With HSE06, we obtain for stibnite-type BiSbSe$_{3}$ a calculated band-gap energy of 1.3 eV. Calculations on LiFeO2 (space group Pna21) with HSE06 yield a calculated band-gap energy of 4.7 eV. Calculations on MnU$_{3}$Sb$_{5}$ (space group P6$_{3}$/mcm, no. 193) with PBE yield a calculated band-gap energy of 0.0 eV. Calculations on Ba2PdO2 (space group I4/mmm) with HSE06 yield a calculated band-gap energy of 1.3 eV. Calculations on ordered Cs$_{0.5}$Rb$_{0.5}$Cl (space group P4/mmm, no. 123) with HSE06 yield a calculated band-gap energy of 6.6 eV. Calculations on CdN$_{2}$H$_{5}$I (space group Cm, no. 8) with HSE06 yield a calculated band-gap energy of 3.0 eV. Calculations on CdRb$_{2}$O$_{2}$ (space group Pbcn, no. 60) with HSE06 yield a calculated band-gap energy of 2.6 eV. With r2SCANh, we obtain for CuAgB$_{2}$S$_{4}$ (space group I-4, no. 82) a calculated band-gap energy of 2.8 eV.